Calculated properties

Q: What does DD-r2SCANH with spin-orbit coupling give for Ca₄ZnO₅ (I4, #79)?
A: The calculated band gap is 6.17 eV.

Task: estimate the r2SCAN result for SrScNi (Cmcm, #63).
Answer: shear modulus G 14 GPa and E 38 GPa

Task: estimate the r2SCAN result for Zr6PdZn (Pm-3).
Answer: D_calc 7.26 g/cc, energy relative to the most stable decomposition products 66 meV/atom, cohesion energy 5.17 eV atom⁻¹ and Fermi-level density of states 1.27 per eV per atom

Task: estimate the r2SCAN+rVV10 result for Na₃Sr₃GaAs₄ (P6₃mc, #186).
Answer: magnetization M 0.00 Bohr magnetons per atom